Calculated properties

At the B2GP-PLYP-D3(BJ)//ωB97X-D3(BJ) level, gaseous InF(NH2) (name: amidofluoroindium) (remark: not checked against measurements) shows a vertical ionization potential of 8.80 eV, an adiabatic ionisation potential (AIP) of 7.77 eV, a vertical first electron affinity of 2.01 eV, an adiabatic electron affinity (AEA) of 2.41 eV and a vertical detachment energy of the anion of 2.71 eV.
At the r²SCAN-D4//ωB97X-D3(BJ) level, gaseous PPhCl2 (name: dichloro(phenyl)phosphine) (remark: not checked against measurements) shows a vertical ionization potential of 9.02 eV, an adiabatic ionisation potential (AIP) of 8.30 eV, a vertical first electron affinity of 0.32 eV, an adiabatic electron affinity (AEA) of 1.30 eV and a vertical detachment energy of the anion of 3.38 eV.
According to PBE0-D3(BJ)//ωB97X-D3(BJ), gaseous VO(OMe)2 (name: dimethoxooxovanadium) (remark: not checked against measurements) has a vertical ionization potential of 8.42 eV, an adiabatic ionisation potential (AIP) of 8.12 eV, a vertical first electron affinity of 0.60 eV, an adiabatic electron affinity (AEA) of 1.19 eV and a vertical detachment energy of the anion of 1.76 eV.
According to CCSD(T)//ωB97X-D3(BJ), gaseous GeFI (name: fluoroiodogermylene) has a vertical ionization potential of 9.77 eV.
According to CCSD(T)//ωB97X-D3(BJ), gaseous Y(NH2)3 (name: triamidoyttrium) (remark: not checked against measurements) has a vertical ionization potential of 8.75 eV, an adiabatic ionisation potential (AIP) of 8.16 eV, an adiabatic electron affinity (AEA) of 0.32 eV and a vertical detachment energy of the anion of 0.58 eV.
According to ωB97M-V//ωB97X-D3(BJ), gaseous WF5(OtBu) (name: (tert-butoxo)pentafluorotungsten) (remark: not checked against measurements) has a vertical ionization potential of 11.77 eV, a vertical first electron affinity of 1.89 eV, an adiabatic electron affinity (AEA) of 2.47 eV and a vertical detachment energy of the anion of 3.11 eV.
At the r²SCAN-D4//ωB97X-D3(BJ) level, gaseous AsOI2 (name: diiodooxoarsenic) (remark: not checked against measurements) shows a vertical ionization potential of 9.19 eV, an adiabatic ionization potential with rearrangement of the cation of 8.44 eV and an adiabatic electron affinity (AEA) of 3.98 eV.
At the ωB97M-V//ωB97X-D3(BJ) level, gaseous WFCl3 (name: trichlorofluorotungsten) (remark: not checked against measurements) shows a vertical ionization potential of 8.62 eV, an adiabatic ionisation potential (AIP) of 8.32 eV, a vertical first electron affinity of 1.48 eV, an adiabatic electron affinity (AEA) of 2.31 eV and a vertical detachment energy of the anion of 3.49 eV.
At the PBE0-D3(BJ)//ωB97X-D3(BJ) level, gaseous Be(OH) (name: hydroxoberyllium) (remark: not checked against measurements) shows a vertical ionization potential of 8.52 eV, an adiabatic ionisation potential (AIP) of 8.34 eV, a vertical first electron affinity of 0.63 eV, an adiabatic electron affinity (AEA) of 0.70 eV and a vertical detachment energy of the anion of 0.79 eV.
At the r²SCAN-D4//ωB97X-D3(BJ) level, gaseous Zr(OiPr)4 (name: tetraisopropoxozirconium) (remark: not checked against measurements) shows a vertical ionization potential of 8.20 eV and an adiabatic ionisation potential (AIP) of 8.25 eV.
According to PBE0-D3(BJ)//ωB97X-D3(BJ), gaseous SiCl2(OiPr) (name: dichloro(isopropoxo)silicon) (remark: not checked against measurements) has a vertical ionization potential of 8.44 eV, an adiabatic ionisation potential (AIP) of 7.13 eV, a vertical first electron affinity of 1.23 eV, an adiabatic electron affinity (AEA) of 2.43 eV and a vertical detachment energy of the anion of 3.39 eV.
At the B2GP-PLYP-D3(BJ)//ωB97X-D3(BJ) level, gaseous SnCl2(OH) (name: dichloro(hydroxo)tin) (remark: not checked against measurements) shows a vertical ionization potential of 9.42 eV, an adiabatic ionisation potential (AIP) of 8.48 eV, a vertical first electron affinity of 3.00 eV, an adiabatic electron affinity (AEA) of 3.85 eV and a vertical detachment energy of the anion of 4.46 eV.
According to r²SCAN-D4//ωB97X-D3(BJ), gaseous FeI2(CO)3 (name: tricarbonyldiiodoiron) (remark: not checked against measurements; a ground state's spin is unsure) has a vertical ionization potential of 8.01 eV and an adiabatic electron affinity (AEA) of 3.73 eV.
At the B2GP-PLYP-D3(BJ)//ωB97X-D3(BJ) level, gaseous AlCl2(Me-amd) (name: dichloro(N,N'-dimethylacetamidinato)aluminium) (remark: not checked against measurements) shows a vertical ionization potential of 8.75 eV and an adiabatic ionisation potential (AIP) of 8.39 eV.
At the B2GP-PLYP-D3(BJ)//ωB97X-D3(BJ) level, gaseous LaCl3(OH2) (name: aquatrichlorolanthanum) (remark: not checked against measurements) shows a vertical ionization potential of 10.91 eV, an adiabatic ionisation potential (AIP) of 9.75 eV, a vertical first electron affinity of 0.62 eV, an adiabatic electron affinity (AEA) of 0.92 eV and a vertical detachment energy of the anion of 1.41 eV.
According to r²SCAN-D4//ωB97X-D3(BJ), gaseous WCl3Br2 (name: dibromotrichlorotungsten) (remark: not checked against measurements) has a vertical ionization potential of 8.21 eV, an adiabatic ionisation potential (AIP) of 8.15 eV, a vertical first electron affinity of 2.87 eV, an adiabatic electron affinity (AEA) of 3.24 eV and a vertical detachment energy of the anion of 3.32 eV.